## La2Bi4O9 [C2]
r²SCANh results
calculated minimum direct band gap: 2.69 eV
calculated band gap in the presence of spin-orbit coupling: 2.51 eV
density: 8.29 g/cm3
energy relative to competing phases: 69 meV per atom

## half-Heusler MgPdSb(100) surface [F-43m]
r2SCAN results
surface energy γ: 1.0 J/m^2

## AgPN2 [I-42d], (112) surface
r²SCAN+rVV10 results
surface energy γ: 2.0 J/m^2

## Ti2SiC MAX phase
r2SCAN results
density: 4.39 g/cm3
energy relative to competing phases: 34 meV per atom
cohesive energy (E_coh): 6.27 eV/atom
total DOS at the Fermi energy: 0.36 per eV per atom